We ran hybrid DFT (HSE06) on a (110) slab of MgZnTe2 (magnesium zinc telluride) in #122 (15.5 Å thick film) and found that its ionization potential is 6.0 eV.